Simulation summary

At the PBEsol (partly with r²SCAN force constants) + T-matrix and Boltzmann transport level, interstitial Cu in diamond cubic Si (Fd-3m) (charge +1, no free-carrier scattering, 1e20 defects/cm³) (remark: the same calculation in r2SCAN missed its lab check on dopants that give free carriers) shows a mean phonon-defect scattering rate from the force-constant change alone (1 THz) of 0.026 ns⁻¹, a mean phonon-defect scattering rate from the force-constant change alone (1.5 THz) of 0.16 ns⁻¹, a mean phonon-defect scattering rate from the force-constant change alone (2 THz) of 0.83 ns⁻¹, a mean phonon-defect scattering rate from the force-constant change alone (3 THz) of 110 ns⁻¹, a mean phonon-defect scattering rate from the force-constant change alone (4 THz) of 53 ns⁻¹ and a mean phonon-defect scattering rate from the force-constant change alone (6 THz) of 40 ns⁻¹. At the PBEsol on HSE06 geometries level, a F atom occupying an O lattice site adjacent to a vacant Zn site in B4 ZnO (charge 0, spin 1/2, about C1 symmetry, nucleus: F with 3 Zn at 2.04 to 2.06 Å, part of the defect, 3.65 Å from the atom with the most spin) (remark: in a test radical the isotropic part was over 25% off the all-electron value) shows an isotropic ¹⁹F hyperfine coupling a of -1.24 MHz and an axial ¹⁹F hyperfine coupling b (A∥ = a + 2b) of 1.83 MHz. At the ωB97M-V//ωB97X-D3(BJ) level, the reaction Rh(O2CH)3⁺(g) → Rh(O2CH)2⁺(g) + O2CH(g) (remark: not checked against measurements; far from the other functionals; a ground state's spin is unsure) shows a dissociation energy at 0 K of 2.51 eV. At the transition-state theory on ωB97M-V//r²SCAN+rVV10 level, the reaction Ru(chd)(CO)2* + H2 → RuH(CO)2(chd·H)* (and then RuC8H10O2 leaves to the gas) on amorphous Si3N4 with 4.3 NH2 and 4.3 NH per nm², carrying the product of Ru(chd)(CO)3 → Ru(chd)(CO)2* + CO (1.16 nm² cell, gas at 10 Pa) (remark: not checked against measurements; an upper limit; its edge-sharing tetrahedra may be unusually reactive; one patch of a glass that a learned potential made; the slab has a lower form) shows a log10 of the net rate per site in s⁻¹, ignoring competing reactions (150 °C) of -4.4, a log10 of the net rate per site in s⁻¹, ignoring competing reactions (250 °C) of -2.8, a log10 of the net rate per site in s⁻¹, ignoring competing reactions (350 °C) of -1.7 and a log10 of the net rate per site in s⁻¹, ignoring competing reactions (450 °C) of -0.9. At the PBE0-D3(BJ)/SMD//B3LYP-D4 with no outer waters level, the aqueous conversion of [Zn(C2H7NO)(H2O)4]²⁺ (octahedral, singlet, ligand bound by 1 alcohol OH and 1 amine N, protonated at coordinated alcohol O) to [Zn(C2H7NO)(H2O)5]²⁺ (octahedral, singlet, ligand bound by 1 amine N, protonated at alcohol O) (balanced by liquid water; ligand, in any protonation state: ethanolamine) (remark: not checked against measurements) shows a standard Gibbs energy change at 25 °C of 18.5 kJ/mol. At the ωB97M-V//ωB97X-D3(BJ) level, the gas-phase protolysis WH2Cp2 + HI → WH2CpI + CpH (remark: this method missed its lab check on transition metals' reaction enthalpies) shows a reaction enthalpy at 298 K of 133.6 kJ/mol, a Gibbs energy of reaction at 100 °C and 1 bar of 113.4 kJ/mol, a Gibbs energy of reaction at 200 °C and 1 bar of 108.3 kJ/mol, a Gibbs energy of reaction at 300 °C and 1 bar of 103.4 kJ/mol and a Gibbs energy of reaction at 400 °C and 1 bar of 98.7 kJ/mol. At the optB88-vdW//r²SCAN+rVV10 level, the reaction O-H* + Si(nPr)(OMe)3 → O-Si(nPr)(OMe)2* + MeOH (Si(nPr)(OMe)3 = trimethoxy(propyl)silane) on hydroxylated m-ZrO2(-111) slab carrying 4.5 bridging OH per nm² (lateral cell area: 1.33 nm²) (remark: r2SCAN+rVV10 missed its lab check on barriers) shows a transition-state energy (relative to the separated reactants) of -1.62 eV. At the scalar-relativistic r²SCAN level, the Zn + Ba system (two neutral atoms in free space) (lowest-energy electronic solution found) shows an energy of the next electron configuration found above the lowest (0.3 Å apart) of 0.69 eV, an energy of the next electron configuration found above the lowest (0.35 Å apart) of 0.75 eV, an energy of the next electron configuration found above the lowest (0.4 Å apart) of 0.69 eV, an energy of the next electron configuration found above the lowest (0.6 Å apart) of 0.07 eV, an energy of the next electron configuration found above the lowest (0.7 Å apart) of 0.08 eV and an energy of the next electron configuration found above the lowest (0.8 Å apart) of 0.48 eV. At the r2SCAN level, a Re atom occupying a Si lattice site in N2 O1 Si2 (Cmc21, no. 36) (remark: the spin is unsure) shows a local moment on the Re atom (charge +2, in its PAW sphere) of 0.75 μB, a local moment on the Re atom (charge +1, in its PAW sphere) of 1.50 μB, a local moment on the Re atom (charge 0, in its PAW sphere) of 0.79 μB, a local moment on the Re atom (charge -2, in its PAW sphere) of 0.76 μB and a local moment on the Re atom (charge -4, in its PAW sphere) of 0.41 μB. At the HSE06 level, a F atom occupying an O lattice site adjacent to a vacant O site in cassiterite (SnO2) (most favourable atomic arrangement for each defect charge) (remark: not checked against measurements) shows a change in formation energy at a hydrostatic volume change of -1.5% (charge +1, Fermi level at the valence band top) of 49 meV, a change in formation energy at a hydrostatic volume change of +1.5% (charge +1, Fermi level at the valence band top) of -69 meV, a change in formation energy at -2% biaxial strain in the (001) plane (charge +1, Fermi level at the valence band top) of 194 meV, a change in formation energy at +2% biaxial strain in the (001) plane (charge +1, Fermi level at the valence band top) of -339 meV, a change in formation energy at -1% strain under uniaxial stress along [100] in the most favourable orientation (charge +1, Fermi level at the valence band top) of 24 meV and a change in formation energy at +1% strain under uniaxial stress along [100] in the most favourable orientation (charge +1, Fermi level at the valence band top) of -35 meV. According to PBEsol + Boltzmann transport, fcc Cu(111) with one surface Cu vacancy per cell (surface area per cell: 89 Å²) (remark: the same calculation in r2SCAN missed its lab check) has a diffuseness 1 - p of electron scattering (share of drift momentum lost, 0 if specular) of 0.312, an added resistivity times thickness per surface of a thick film of 3.60 μΩ cm nm, a diffuse-scattering cross-section per defect of 9.8 Å² and a rise in resistivity times thickness over the clean surface's, scaled to one defect per nm² of 1.14 μΩ cm nm. According to transition-state theory on optB88-vdW//r²SCAN+rVV10, the reaction O-[C4H12NSi]* + Ru(EtCp)2 → O-Ru(EtCp)* + [C4H12NSi]EtCp (Ru(EtCp)2 = bis(ethylcyclopentadienyl)ruthenium) at a full inhibitor layer of bis(dimethylamino)dimethylsilane (bound by SiMe2(NMe2)2 + H* → SiC4H12N* + C2H7N; 3.1 per nm²), less one molecule per cell, on a-Ta2O5 (4.7 OH/nm²) (1.27 nm² surface unit cell, gas-phase pressure of 10 Pa) (remark: not checked against measurements; from a constrained structure, not a true saddle; one patch of a glass that a learned potential made; the final products' energy is unknown; the slab has a lower form; with estimated vibrations) has a log10 of the net rate per site in s⁻¹, ignoring competing reactions (150 °C) of -49.6, a log10 of the net rate per site in s⁻¹, ignoring competing reactions (250 °C) of -40.6 and a log10 of the net rate per site in s⁻¹, ignoring competing reactions (350 °C) of -34.4. At the DD-PBE0 on HSE06 geometries level, a Sn atom occupying a Hf lattice site in m-HfO2 (charge -1, spin 1/2, about C1 symmetry, nucleus: Sn with 6 O at 2.06 to 2.37 Å, part of the defect and with the most spin) (remark: this charge is never the stable one) shows a net spin on the atom (in its Voronoi cell) of 0.407 electrons. At the transition-state theory on r²SCAN+rVV10 (no better than guessing on published processes) level, the initial uptake of tricarbonyl(trimethylenemethane)ruthenium after the inhibitor acetylacetone (enol) (100 Pa; a layer with a one-molecule gap in each cell wherever it stays) on Mo(110) (clean) vs. a-SiO2 (4.1 OH nm⁻²) (precursor supplied at 10 Pa) (remark: this method missed its lab check on sticking probabilities; first steps on ideal surfaces, not a film's selectivity; one patch of a glass that a learned potential made; the reference surface relaxed to a lower form; the slab has a lower form; this approach missed its lab check on selectivity; uptake on Mo(110) is rough) shows a log10 of the uptake rate on Mo(110) over that on SiO2 (150 °C) of 3.5. At the B2GP-PLYP-D3(BJ)//ωB97X-D3(BJ) level, the gas-phase dissociation Te(tBu)F → Te(tBu) + F (remark: not checked against measurements) shows a bond dissociation energy at 0 K of 3.56 eV. According to transition-state theory with Eckart tunneling on PBE0-D3(BJ)//ωB97X-D3(BJ), the gas-phase reaction RuCp2 + SiF(OSiH3)3 → RuCpF + Si(OSiH3)3(cyclo[CHCHCHCHCH]) (second reactant: a molecular model of a fluoride; surface modeled: silica) (remark: not checked against measurements; in ωB97M-V at 300 °C it's limited by the products' separation, so only an upper bound) has a log10 of the rate constant in cm³ molecule⁻¹ s⁻¹ (100 °C, high-pressure limit) of -58.9, a log10 of the rate constant in cm³ molecule⁻¹ s⁻¹ (200 °C, high-pressure limit) of -48.0, a log10 of the rate constant in cm³ molecule⁻¹ s⁻¹ (300 °C, high-pressure limit) of -40.8 and a log10 of the rate constant in cm³ molecule⁻¹ s⁻¹ (400 °C, high-pressure limit) of -35.8. According to ωB97M-V without VV10//ωB97X-D3(BJ), gaseous (SiCl3)2O (name: hexachlorodisiloxane) has a dipole moment of 0.02 D and a mean static electronic polarizability of 18.6 Å³. According to rev-vdW-DF2, P2 on Si-terminated MnP-type RhSi(011), axes b < a < c (remark: this method missed its lab check) has a formation energy (against PH3(g) and H2(g)) of -1.63 eV. According to LDA, tetragonal (P42/nmc) ZrO2 with Y on 12.5% of the cation sites and compensating vacancies on 3.12% of the O sites, with the dopants clustered on neighbouring sites (variable-cell relaxation to zero stress, Zr28Y4O62 supercell) (remark: the same calculation in r2SCAN+rVV10 missed its lab check) has a mean static permittivity (at fixed strain) of 35.7, a lowest principal static permittivity (at fixed strain) of 23.0, a middle principal static permittivity (at fixed strain) of 40.4 and a highest principal static permittivity (at fixed strain) of 43.7. At the r²SCAN with HSE06 band edges level, interstitial C in hexagonal La2O3 (P-3m1) (remark: r2SCAN misplaces the host's 4f levels; a lower state may be missing; the host's gap may be too narrow) shows a transition level above valence band (+4/0) of 2.83 eV and a transition level below conduction band (+4/0) of 2.46 eV. At the HSE06 + Boltzmann transport with a constant mean free path level, Al1 Hf1 Pt1 (P-62c, no. 190) (geometry optimized at the r²SCAN level) (remark: the same calculation in r2SCAN missed its lab check; so anisotropic that a polycrystal's value can lie far from the mean) shows an ordinary weak-field Hall coefficient at 295 K (negative if electron-like) (field along a) of 3.47 ×10⁻¹⁰ m³/C, an ordinary weak-field Hall coefficient at 295 K (negative if electron-like) (field along c) of 21.8 ×10⁻¹⁰ m³/C and an ordinary weak-field Hall coefficient at 295 K (negative if electron-like) (averaged over directions) of 9.60 ×10⁻¹⁰ m³/C. At the r²SCAN ΔSCF on r²SCAN+rVV10 geometries level, an I atom (bonded to Ti; accepting 2 H bonds from O; one of 4 alike) of intact adsorbed TiI4 on hydroxylated (0001) surface of α-Al2O3 with a bridging OH density of 15.3 nm⁻² (adsorption density 0.73 nm⁻²) (remark: its lab check passed, but had no case like this) shows a core-level I 3d5/2 binding energy (from the vacuum level of the adsorbate-free surface, calibrated to one measured line) of 622.82 eV. At the r²SCAN+rVV10 level, benzotriazole adsorbed on bare RuO2(110) (coverage 0.85 per nm², reacted: split into C6H4N3 (on Ru) and H (on O), 1 N-H bond opened) (remark: this method missed its lab check; the slab's magnetism is unchecked; the slab's magnetism is probably much exaggerated; other products may be lower) shows a reactive adsorption energy from the gas (negative if exothermic) of -2.73 eV. According to RPBE//rev-vdW-DF2, the reaction Rh(acac)3(g) + 3/2 H2(g) → Rh(s) + 3 CH3CCH(g) + 3 CH2CO(g) + 3 H2O(g) (acac: acetylacetonate) (remark: this method missed its lab check, putting depositions too far uphill) has an electronic reaction energy of 7.10 eV, a reaction free energy with each gas at 1 bar (200 °C) of 1.01 eV, a reaction free energy with each gas at 1 bar (300 °C) of -0.17 eV and a reaction free energy with each gas at 1 bar (400 °C) of -1.32 eV. According to r2SCAN, C at the coincidence-site interface formed by joining Mo(110) to Ru(0001) (most stable site, one solute atom per 1.05 nm², matched at 15:16 surface cells, rotated by 24.7°, Ru strained by 3% and 0.9%) (remark: an idealized interface, with no sites tried inside the Ru) has a shortest C-Ru distance from the solute of 1.97 Å, a shortest C-Mo distance from the solute of 2.07 Å, a Bader charge of the C solute of -1.13 e and a Voronoi volume of the C solute of 9.4 Å³. According to rev-vdW-DF2, freestanding 1T-HfS2 monolayer with one Pd adatom has a most stable charge with Fermi level in mid gap of 0.00 e. According to r²SCAN with HSE06 band edges, W on Cu's site in Cu2O (Pn-3m) (remark: a charge may not be stable; such peaks were too low in GaN) has an emission peak if radiative (hole capture at charge 0) of 0.99 eV. According to rev-vdW-DF2//r²SCAN+rVV10, the etch step (*O)3SiCl + H2O(g) → (*O)3Si(OH) + HCl(g) (H2O replacing Cl) on SiO2(101) (α-cristobalite) with 4.9 Cl nm⁻² (lateral cell area of 1.63 nm²) (remark: not checked against measurements) has an adsorption energy before reaction (negative if bound) of -0.20 eV, a reaction energy (from the separated reactants to the separated products) of -0.17 eV, a reaction energy (from the separated reactants to the adsorbed products, before desorption) of -0.40 eV and a desorption energy of the gaseous product of 0.23 eV. According to PBEsol ΔSCF on r²SCAN+rVV10 geometries, an O atom (bonded to N, and to Mo of the surface) of intact adsorbed NO on Mo(110), with half a layer of O in threefold hollows (2×1) (coverage 0.89 per nm²) (remark: a bond of the surface opens) has a core-level O 1s binding energy (from the Fermi level, calibrated to one measured line) of 531.15 eV. According to PBEsol ΔSCF on r²SCAN geometries, an O atom (bonded to 3 Al at 1.76 to 1.92 Å; 4.1 Å into the amorphous Al2O3 from the electrode's outer plane) in a stack of TiN(001)/amorphous Al2O3/TiN(001) (remark: atoms' shifts narrowly missed their lab check; one small model of the interface; the stack has a lower, rebuilt form; the shift's zero is unsure by a few tenths of an eV) has a core-level O 1s binding-energy shift (relative to the mean line 3 to 5.5 Å from the metal in the amorphous Al2O3) of -0.46 eV, an initial-state part of the O 1s shift (relative to the mean line 3 to 5.5 Å from the metal in the amorphous Al2O3) of -0.33 eV and a final-state (screening) part of the O 1s shift (relative to the mean line 3 to 5.5 Å from the metal in the amorphous Al2O3) of -0.13 eV. According to scalar-relativistic ωB97M-V, an isolated pair of neutral Ne and La atoms (lowest electronic state found, relative to the separate atoms) (remark: not checked against measurements) has an interaction energy (0.5 Å apart) of 1050.7 eV, an interaction energy (0.6 Å apart) of 615.8 eV, an interaction energy (0.7 Å apart) of 375.3 eV, an interaction energy (0.8 Å apart) of 227.1 eV, an interaction energy (0.9 Å apart) of 139.1 eV and an interaction energy (1 Å apart) of 87.85 eV. According to LDA, Gd,Sc-codoped polar orthorhombic (Pca2_1) HfO2 with Gd on 3.12% and Sc on 3.12% of the cation sites and compensating vacancies on 1.56% of the O sites (fully relaxed (zero stress), one Hf30GdScO63 SQS realization, single ferroelectric domain, Voigt axes 1 ∥ long lattice vector and 3 ∥ P counted from fluorite) (remark: not checked against measurements) has an elastic constant C11 of 409 GPa, an elastic constant C22 of 402 GPa, an elastic constant C33 of 395 GPa, an elastic constant C23 of 139 GPa, an elastic constant C13 of 135 GPa and an elastic constant C12 of 168 GPa.